DFT results

We ran MACE-MPA-0 (machine-learned potential) on Rh3GeBi2 (Cmc21) (remark: without LO-TO splitting) and found that its top optical phonon is 200 cm⁻¹. When Pt2Pd5 (C2/m) is calculated with EAM (force field) (remark: without LO-TO splitting), the top optical phonon is 203 cm⁻¹. We ran MACE-MPA-0 (machine-learned potential) on TaVMo (P4/nmm) (remark: without LO-TO splitting) and found that its top optical phonon is 277 cm⁻¹. We ran SevenNet-0 (machine-learned potential) on CoAuSn4 (R-3m) (remark: without LO-TO splitting) and found that its top optical phonon is 146 cm⁻¹. We ran MACE-MPA-0 (machine-learned potential) on CdHg2Se2Te (Cmc2_1) (remark: without LO-TO splitting) and found that its top optical phonon is 159 cm⁻¹. We ran PET-OMat-S (machine-learned potential) on Mg8Pt2Bi3 (Cmmm) (remark: without LO-TO splitting) and found that its top optical phonon is 284 cm⁻¹. We ran PET-MAD-S 1.6 (machine-learned potential) on GaAl4As3Sb2 (I-4m2) (remark: without LO-TO splitting) and found that its top optical phonon is 367 cm⁻¹. We ran DFT-PBEsol on Ni8N (Fm-3m) (remark: without LO-TO splitting) and found that its top optical phonon is 619 cm⁻¹. When NbSeSI2 (P-1) is calculated with rVV10 (remark: without LO-TO splitting), the top optical phonon is 434 cm⁻¹. When Au8Sb (I4/mmm) is calculated with DFT-PBEsol (remark: without LO-TO splitting), the top optical phonon is 122 cm⁻¹. When Nb5Mo4Ru (P4/mmm) is calculated with DFT-PBEsol (remark: without LO-TO splitting), the top optical phonon is 259 cm⁻¹. When Ta2Co3Au2 (R-3m) is calculated with EAM (force field) (remark: without LO-TO splitting), the top optical phonon is 230 cm⁻¹.